* ordered RuNi₃Si₁.₅Ge₀.₅ (No. 6): LDA density of electronic states g(E) within roughly 0.4 eV on either side of the Fermi level 0.614 states/eV per atom
* Sc₂CI₂ (No. 166), initial space group C2/m: SevenNet-l3i5+D3(BJ) (machine-learned potential) min. optical phonon freq. at Γ (imag. as negative) 61.47 cm^-1
* Sc₄SnAsTe₂ (No. 10): HSE06 formation energy from the elements -1.25 eV/atom
* calcium pyrotantalate (No. 227), +1% (001) biaxial strain: mBJ calculated minimum vertical band gap 3.186 eV
* Hf₃NbC₂Si₂ (No. 164), P3̄m1-ordered, unlike-pair fraction 0%: r2SCAN theoretical density 9.788 g cm⁻³, mean nearest-neighbor separation 2.376 Å, lattice parameter a 3.248 Å, unit-cell edge length c 26.31 Å
* Cs₂LiYI₆ (No. 225), +2% uniaxial strain parallel to [110]: B1WC calculated minimum vertical band gap 3.980 eV, strain energy E_s 0.939 meV per atom, σ (uniaxial, tension positive) 0.399 GPa
* BaMoSe₃ (No. 221): HSE12 density of electronic states g(E) within roughly 0.2 eV on either side of the Fermi level 0.504 states/eV per atom
* Sr₄Ca₄Mg₃Ag (No. 1), at 2 GPa: vdW-DF-C09 (remark: doubtful: the cells may differ in a second way, such as a distortion that only some of them made, so their differences needn't come from the stated change) density of electronic states g(E) within roughly 0.4 eV on either side of the Fermi level 0.933 states/eV per atom
* ordered GeS₀.₂₅Te₀.₇₅ (No. 160), -0.5% (0001) biaxial strain: PBEsol strain energy E_s 0.340 meV per atom, half-trace of the in-plane stress tensor (compression negative) -0.373 GPa
* Ti₃Ag₂Al (No. 123): PET-OMat-S (machine-learned potential) B_0 105 GPa
* Sr4Zr3TiO12 (P4/mmm), at 2 GPa: AM05 electron effective mass 0.69 m_e
* manganese distannide (No. 140), +2.4% uniaxial strain parallel to [001]: SCAN calculated VBM–CBM gap 0.00 eV
* PbLaBiZrO₆ (No. 146): r2SCAN hole effective mass (harmonic mean over directions) 2.707 m_e, median photon energy hν for optical transitions 6.817 eV
* C₆H₁₈AlCl₃N₂ (No. 62), +1% uniaxial strain parallel to [100]: HSE06+D3 distance from Al to its farthest first-shell neighbor 2.183 Å, mean lateral strain ε_lat -0.355 %
* MoMnAs (No. 215), -0.75% uniaxial strain parallel to [110]: PBEsol+DMFT calculated VBM–CBM gap 0.00 eV
* Ag₂AuAl (No. 123): r2SCAN theoretical density 10.88 g cm⁻³, mean nearest-neighbor separation 2.806 Å, lattice parameter a 2.906 Å, unit-cell edge length c 7.947 Å, mean Ag-site bond distance (CN = 13) 2.941 Å
* KGaSiS₄ (No. 5): r2SCAN hole effective mass (harmonic mean over directions) 2.515 m_e, energy relative to the I4̄ ordering with 100% unlike pairs 32.51 meV per atom
* Co₃Pd₄Ni (No. 25): PET-OMat-S (machine-learned potential) (remark: without LO-TO splitting) ω_max(Γ) 231 cm^-1
* MgZr₃N₄ (No. 221): HSE06 (remark: without LO-TO splitting) ω_max(Γ) 540 cm^-1
* Hf₂Ir₂CoNiAl₂ (No. 115), -1% uniaxial strain parallel to [100]: PBEsol net magnetization 0.13 μB per atom
* Ge5Si7C4 (Pm), +2% uniaxial strain along [001], other dimensions held: GFN1-xTB (tight binding) calculated VBM–CBM gap 0.00 eV
* TaTiNbW₄Cr (No. 166), R3̄m-ordered, unlike-pair fraction 100%: r2SCAN theoretical density 14.53 g cm⁻³, mean nearest-neighbor separation 2.641 Å, lattice parameter a 4.496 Å, unit-cell edge length c 43.45 Å
* Mg₂VPt₅B₂ (No. 127): PBE net magnetization 0.00 μB per atom
* TlRbK₂Cl₄ (No. 10): PET-MAD-S 1.6 (machine-learned potential) formation energy from the elements -1.99 eV/atom
* In2SnF6 (Fm-3m): PET-MAD-S 1.6 (machine-learned potential) aggregate compressional wave velocity V_P 2.749 km s⁻¹, S-wave velocity of the polycrystalline material 1.288 km s⁻¹, Debye temperature derived from elastic moduli 164.5 K
* Pb₂MgSbAs (No. 36): PET-OMat-S (machine-learned potential) B_0 31 GPa
* Y₃Co (No. 63), at 6 GPa: PBEsol density of electronic states g(E) within roughly 0.2 eV on either side of the Fermi level 1.204 states/eV per atom
* 1T-zirconium ditelluride (No. 164), +2.4% [112̄0]/[11̄00] shear strain: PBEsol calculated VBM–CBM gap 0.00 eV
* ordered Ni₃Sn₀.₂₅Si₀.₇₅ (No. 123): PBEsol density of electronic states g(E) within roughly 0.4 eV on either side of the Fermi level 0.652 states/eV per atom, polycrystalline shear modulus in the Voigt-Reuss-Hill approximation 106.3 GPa, VRH-averaged elastic modulus E 275.5 GPa, elastic modulus C11 328.0 GPa, elastic modulus C12 174.6 GPa, elastic modulus C13 173.7 GPa
* Sc4CoCu3 (P4/mmm), -3.6% biaxial strain in the (001) plane: HSE06 net magnetization 0.06 μB per atom
* ZrFe₅B₂ (No. 71), ferromagnetic: LDA net magnetization 1.00 μB per atom
* TiTaCo₃Ag (No. 160), at the lattice parameters of TiTaCo₃Cu: HISS density of electronic states g(E) within roughly 0.2 eV on either side of the Fermi level 0.536 states/eV per atom